First-principles data

| Compound | Symmetry | Case | Theory | Remark | Result |
|---|---|---|---|---|---|
| monoclinic HfO2 | P21/c | C on O's site next to Sn on Hf's site, on the O site with 3 Hf neighbours at a mean 2.08 Å, net spin 2 μB at charge 0 and 1 μB at charge -1, in a metastable form at charge -1 | DFT (r2SCAN) | one charge is never the lowest (negative U); the spin is unsure; such values missed their lab check | luminescence band width at 0 K for capture of an electron by the defect with charge 0 0.51 eV |
| BN | No. 216 | antisite B on the N sublattice, net spin 1 μB at charge -1 and 0 μB at charge -2 | DFT (r2SCAN) | such values missed their lab check | luminescence band width at 0 K for capture of an electron by the defect with charge -1 0.73 eV |
| 4H-SiC | - | pair made of Be incorporated on the Si sublattice and Cl incorporated on the C sublattice, on the hexagonal site of C and the quasi-cubic site of Si, net spin 0 μB at charge +1 and 1 μB at charge 0, in a metastable form at charge +1 | hybrid DFT (HSE06) | depends on the cell's size; such values missed their lab check | emission linewidth at 0 K for hole capture by the 0 charge state 0.48 eV |